First-principles data

Compound  Case  Method  Remark  Result
gas-phase reaction NiBr2 + NH3 → NiBr(NH2) + HBr  -  r²SCAN-D4//PBE0-D3(BJ)  not checked against measurements  reaction enthalpy at 298 K 99.2 kJ/mol
beta-Si3N4  substitutional Se impurity at the N site, 3-fold Si-coordinated N site, mean distance 1.74 Å, total magnetic moment 1 μB for q = -2 and 0 μB for q = -3  r2SCAN meta-GGA  it has rearranged away from the named sites; one charge is never the lowest (negative U); such values missed their lab check  relaxation energy (charge -2, from the geometry of charge -3) 1.34 eV; relaxation energy (charge -3, from the geometry of charge -2) 1.01 eV
(110) surface of molybdenum with a 2×1 superstructure of oxygen in threefold hollows at half-monolayer coverage  Cl atom (in Cl4Mo; bonded to Mo, and to Mo of the surface) of reacted MoCl5 (split into Cl4Mo (on Mo and O) and Cl (on Mo)), θ = 0.89 nm⁻²  r²SCAN+rVV10  other products may be lower  bond length Cl-Mo 2.43 Å; bond length Cl-Mo (to the surface) 2.63 Å; height above the adsorbate-free surface's top heavy atom 1.3 Å
Si(111)-Cl surface with 6.9 nm⁻² of additional adsorbed Cl on top of one Cl per top Si atom  removal of one surface atom as SiCl2(g), 1.15 nm² surface cell  rev-vdW-DF2//r²SCAN+rVV10  not checked against measurements; a rebuilt layer, which a real surface needn't reach; an upper bound  removal energy (at the easiest site found, with any ligands taken from the surface) 1.46 eV
4H-SiC  substitutional Mn impurity at the Si site, 4H, q = -1, S = 2, Si(k) site, approx. Cs point group  r²SCAN on HSE06 geometries  -  net spin on all the C atoms 0.10 electrons; net spin on all the Mn atoms 3.64 electrons; net spin on all the Si atoms 0.27 electrons
tetragonal (P42/nmc) Hf0.5Zr0.5O2 with Ce on 6.25% of the cation sites  clamped to the polar phase's (111) plane at -1% biaxial strain, in its own lowest orientation, one quasi-random Hf15Zr15Ce2O64 cell  HSE06 on r²SCAN+rVV10 geometries  not checked against measurements  calculated band gap (counting any defect levels) 4.3 eV
α-cristobalite SiO2(101) with 4.9 Q3 silanols (single Si-OH) per nm²  reaction O-HfI3* + H2O → O-HfI2(OH)* + HI (co-reactant's ligand exchange; following O-H* + HfI4 → O-HfI3* + HI; the grafted Hf is bonded to one O and one OH of the surface), 1.63 nm² surface cell  RPBE//r²SCAN+rVV10  r2SCAN+rVV10 missed its lab check on barriers  activation barrier (from the adsorbed state) 0.98 eV; transition-state energy (relative to the separated reactants) 0.19 eV; reverse barrier (from an intermediate) 0.03 eV; overall barrier (largest rise from any state to a later one, desorption included) 1.10 eV
gaseous Sc(OH)  name: hydroxoscandium  ωB97M-V//ωB97X-D3(BJ)  spin-contaminated; not a one-electron transition, so may not be a spectrum's first strong band  Sc 4s share of the orbital emptied by vertical ionization 78 %; Sc 3d share of the orbital emptied by vertical ionization 14 %; share of the orbital emptied by vertical ionization that lies outside the free atoms' occupied shells 8 %; root-mean-square radius of the orbital emptied by vertical ionization 1.9 Å